DFT results

Within DFT (LDA), CoAuAl3 (P3m1) is found to have a density of states within about 0.2 eV of the Fermi level of 0.229 states/eV per atom.
a (100)-oriented monoclinic ordered W0.25Mo0.75 surface (C2/m) (thickness t = 13.3 Å) was studied in DFT-PBEsol (remark: doubtful), where its density of states within about 0.2 eV of the Fermi level equals 0.742 states/eV per atom.
a (010)-oriented orthorhombic BaCuO3Sr surface (Imm2) (thickness t = 6.0 Å) was studied in DFT-PBE, where its density of states within about 0.2 eV of the Fermi level equals 0.334 states/eV per atom.
Within DFT-PBEsol, a (001)-oriented B1 BiY surface (thickness t = 9.4 Å) is found to have a density of states within about 0.2 eV of the Fermi level of 0.148 states/eV per atom.
Within DFT-PBEsol, CsCl-type MnV is found to have a density of states within about 0.2 eV of the Fermi level of 0.348 states/eV per atom and a mean Fermi velocity of 5.313 10⁵ m/s.
Within WC, a (110)-oriented L10 CoPt surface (thickness t = 9.5 Å) is found to have a density of states within about 0.2 eV of the Fermi level of 1.436 states/eV per atom, a spin polarisation near the Fermi level of -69.80 % and a largest spin moment on one atom of 2.090 μB.
Within DFT-PBE, a (100)-oriented monoclinic Ni5Pd surface (C2/m) (thickness t = 18.6 Å) is found to have a density of states within about 0.2 eV of the Fermi level of 1.764 states/eV per atom, a spin polarisation near the Fermi level of -80.99 % and a largest spin moment on one atom of 0.768 μB.
A (001) film of Fe3Ni2 (about 13 Å thick ({100} on the underlying tetragonal axes)) was studied in DFT-PBEsol, where its density of states within about 0.2 eV of the Fermi level equals 0.927 states/eV per atom, its spin polarisation near the Fermi level equals -54.01 % and its largest spin moment on one atom equals 2.606 μB.